{"compound": "monoclinic ScPO4", "space_group": "P21/c", "method": "WC", "remark": "doubtful: it includes the strain energy of another functional's geometry", "ΔH_f [eV per atom]": -2.77}